a 3-atom Ti cluster on bare Ge(100), with buckled dimers (p(2×2)) (lowest form found, including any reaction with the surface) was studied in r2SCAN+rVV10 (remark: this method missed its lab check; an atom lies within the surface; includes the cost of raising sunken adatoms to the surface; it reacts with the surface, and a lower structure may well be missing), where its binding energy per atom against isolated adatoms (positive if bound) equals -0.14 eV. a 3-atom Nb cluster on hydroxylated α-Al2O3(0001), with 15.3 bridging OH per nm² (lowest form found, unreacted with the surface) was studied in PBEsol (remark: the same calculation in r2SCAN+rVV10 missed its lab check; may include a change of the surface itself; rests on an intact structure that is metastable against reacting with the surface), where its binding energy per atom against isolated adatoms (positive if bound) equals 2.68 eV, its energy to detach one atom as an isolated adatom equals 3.77 eV and its energy per atom relative to the bulk metal equals 3.58 eV. Within PBEsol, a 5-atom Zn cluster on β-Si3N4(10-10) with 4.5 NH2 and 4.5 NH per nm² (lowest form found, unreacted with the surface) (remark: the same calculation in r2SCAN+rVV10 missed its lab check) is found to have a binding energy per atom against isolated adatoms (positive if bound) of 0.48 eV, an energy per atom relative to the bulk metal of 0.99 eV, a binding energy per atom against free atoms (positive if bound) of 0.59 eV and an energy to split into adsorbed clusters of 3 and 2 atoms of 1.37 eV. Within r2SCAN+rVV10, W_4 on hydroxylated monoclinic HfO2(-111) (2.3 terminal, 2.3 bridging OH per nm²) (lowest form found, unreacted with the surface) (remark: this method missed its lab check; rests on an intact structure that is metastable against reacting with the surface) is found to have a binding energy per atom against isolated adatoms (positive if bound) of 2.48 eV, an energy to detach one atom as an isolated adatom of 3.87 eV, an energy per atom relative to the bulk metal of 3.50 eV, a binding energy per atom against free atoms (positive if bound) of 4.86 eV and an energy to split into adsorbed clusters of 2 and 2 atoms of 4.66 eV. Within r2SCAN+rVV10, Zn3 cluster on Ag(111) (lowest form found, unreacted with the surface) (remark: this method missed its lab check) is found to have a binding energy per atom against isolated adatoms (positive if bound) of 0.20 eV, an energy to detach one atom as an isolated adatom of 0.46 eV, an energy per atom relative to the bulk metal of 0.40 eV and a binding energy per atom against free atoms (positive if bound) of 1.28 eV. Within RPBE, Pt_3 on F-terminated TiN(111), F filling every site of the next N layer (lowest form found, including any reaction with the surface) (remark: the same calculation in r2SCAN+rVV10 missed its lab check; it reacts with the surface, and a lower structure may well be missing; an idealized termination) is found to have a binding energy per atom against isolated adatoms (positive if bound) of 1.60 eV and an energy per atom relative to the bulk metal of 0.66 eV. a 2-atom Ni cluster on bare RuO2(110) (lowest form found, unreacted with the surface) was studied in PBEsol (remark: the same calculation in r2SCAN+rVV10 missed its lab check; includes a change of the slab's own moment; rests on an intact structure that is metastable against reacting with the surface; the slab's magnetism may be an artefact), where its binding energy per atom against isolated adatoms (positive if bound) equals 0.34 eV and its energy to detach one atom as an isolated adatom equals 0.68 eV. an Rh cluster (n = 4) deposited on α-cristobalite SiO2(101) with 4.9 Q³ (single) silanols per nm² (lowest form found, unreacted with the surface) was studied in PBEsol (remark: the same calculation in r2SCAN+rVV10 missed its lab check; may include a change of the surface itself; the intact adatom is only metastable; rests on an intact structure that is metastable against reacting with the surface), where its binding energy per atom against isolated adatoms (positive if bound) equals 1.71 eV and its energy to detach one atom as an isolated adatom equals 2.94 eV. a 5-atom Pd cluster on bare cubic TaN(100), distorted (lowest form found, unreacted with the surface) was studied in r2SCAN+rVV10 (remark: this method missed its lab check; rests on an intact structure that is metastable against reacting with the surface; the slab's magnetism may be an artefact; a soft, vacancy-free slab, unlike the real crystal), where its binding energy per atom against isolated adatoms (positive if bound) equals 0.63 eV, its energy to detach one atom as an isolated adatom equals 1.14 eV, its binding energy per atom against free atoms (positive if bound) equals 3.96 eV and its energy to split into adsorbed clusters of 3 and 2 atoms equals 1.56 eV. the Mg_n cluster (n = 2) adsorbed on a 1T-phase HfS2 monolayer (lowest form found, unreacted with the surface) was studied in r2SCAN+rVV10 (remark: this method missed its lab check; the program warned about an electronic state), where its binding energy per atom against isolated adatoms (positive if bound) equals -0.17 eV, its energy to detach one atom as an isolated adatom equals -0.34 eV, its energy per atom relative to the bulk metal equals 0.47 eV and its binding energy per atom against free atoms (positive if bound) equals 1.35 eV. W_5 cluster on the clean GaN(10-10) surface (lowest form found, unreacted with the surface) was studied in PBEsol (remark: the same calculation in r2SCAN+rVV10 missed its lab check; the intact adatom is only metastable; a larger cell may hold a lower, longer shape; rests on an intact structure that is metastable against reacting with the surface), where its binding energy per atom against isolated adatoms (positive if bound) equals 1.52 eV and its energy to detach one atom as an isolated adatom equals 2.34 eV. Within RPBE, Ag2 cluster on Rh(111) (lowest form found, unreacted with the surface) (remark: the same calculation in r2SCAN+rVV10 missed its lab check) is found to have a binding energy per atom against isolated adatoms (positive if bound) of 0.05 eV, an energy to detach one atom as an isolated adatom of 0.09 eV, an energy per atom relative to the bulk metal of 0.00 eV and a binding energy per atom against free atoms (positive if bound) of 2.01 eV.